First-principles data

Within DFT (r2SCAN), the (110) surface of Ba1 O3 Sc1 [No. 221] (terminated by a half layer of O, with BaScO beneath) is found to have a surface energy of 0.9 J/m². Within r²SCAN+rVV10, the (10-2) surface of baylissite (K2Mg(CO3)2·4H2O) (H-terminated, with K beneath) is found to have a surface energy of 0.4 J/m². Within r²SCAN+rVV10, the (001) surface of As1 S3 Sb1 [No. 62] (S-terminated, with AsS beneath) is found to have a surface energy of 0.2 J/m². Within DFT (r2SCAN), the (001) surface of Cl1 O3 Se1 Sm1 [No. 62] (OCl-terminated, with Se beneath) is found to have a surface energy of 0.7 J/m². Within DFT (r2SCAN), the (103) surface of SrCo2As2 [I4/mmm] (ending in Co over As) is found to have a surface energy of 0.7 J/m². The (10-12) surface of Cd2 Sb2 Sr1 [No. 164] (Sb-terminated, with Cd beneath) was studied in r²SCAN+rVV10, where its surface energy equals 0.6 J/m². Within DFT (r2SCAN), the (112) surface of Al1 Ba1 F1 O4 Sr2 [No. 140] (terminated by a half layer of Ba2Sr2O2, with 2 O beneath) is found to have a surface energy of 1.0 J/m². Within DFT (r2SCAN), the (0001) surface of Ba1 La1 Pd4 Sn2 [No. 187] (terminated by a half layer of Ba, with Pd beneath) is found to have a surface energy of 0.8 J/m².